First-principles data

r²SCAN+rVV10 with HSE06 band edges predicts that an orthorhombic silver sulfate (001)/rhombohedral Ba2BiSbO6(10-11) heterostructure (remark: this method missed its lab check) has a conduction offset (film less substrate) of -0.20 eV. r²SCAN+rVV10 with HSE06 band edges gives an orthorhombic bismuth indate (100)/tetragonal BST50(100) [perovskite (110)] heterostructure a conduction offset (film less substrate) of 0.57 eV. r²SCAN+rVV10 with HSE06 band edges gives a cubic cesium lead fluoride (100)/PbFCl-type calcium hydride bromide (001) heterostructure (remark: this method missed its lab check) a conduction offset (film less substrate) of 0.73 eV. r²SCAN+rVV10 with HSE06 band edges gives a trigonal calcium magnesium nitride (0001)/cubic lead selenide (100) heterostructure (remark: this method missed its lab check) a conduction offset (film less substrate) of 2.64 eV.